DFT results

bare W(110) vs. a-SiO₂ (4.1 OH/nm²), initial uptake of tetrakis(dimethylamido)zirconium after the inhibitor bis(dimethylamino)dimethylsilane (100 Pa; a full layer wherever it stays), precursor at 10 Pa by transition-state theory on optB88-vdW//r2SCAN+rVV10 (no better than guessing on published processes) (remark: r2SCAN+rVV10 missed its lab check on sticking probabilities; first steps on ideal surfaces, not a film's selectivity; one patch of a glass that a learned potential made; the slab has a lower form; this approach missed its lab check on selectivity; uptake on SiO2 may be too high; uptake on W(110) may be too high) → log10 of the relative uptake rate on W(110) versus SiO₂ at 150 °C -13.5, log10 of the relative uptake rate on W(110) versus SiO₂ at 250 °C -11.3, log10 of the relative uptake rate on W(110) versus SiO₂ at 350 °C -9.8